Calculated properties

We ran r²SCAN on rhombohedral AgAlS2 (silver thioaluminate) in R3m and found that its structural energy difference relative to the Ama2 form is -21.83 meV/atom.
We ran SCAN on tetragonal Ti2TaIr in P4/mmm (remark: doubtful: it includes the strain energy of another functional's geometry) and found that its structural energy difference relative to the Ama2 form is 118.8 meV/atom.